Simulation summary

* C26H18Br2Cl2CuN4O6S2 [P-1, triclinic]: r2SCAN+rVV10 mean Bader basin volume (Br) 35.1 Å³, mean Bader basin volume (Cl) 30.2 Å³
* BaCoH8Mg2 [P-3m1, trigonal]: DFT (r2SCAN) quadrupole coupling size (Mg) 4.88 MHz, highest NQR line (Mg) 1.46 MHz, field gradient Vzz (Co) -2.26 ×10²¹ V/m², field gradient's asymmetry (Co) 0.00, quadrupole coupling size (Co) 22.9 MHz, highest NQR line (Co) 4.91 MHz